Calculated properties

Q: What does LAK on r2SCAN geometries give for a Ga atom (bonded to 4 O at 1.83 to 1.93 Å) in glassy InGaZnO4 (defect-free, quenched sample 4) (remark: such values missed their lab check; a learned potential made the glass)?
A: The C_Q (e²qQ/h) of ⁷¹Ga is 20.0 MHz.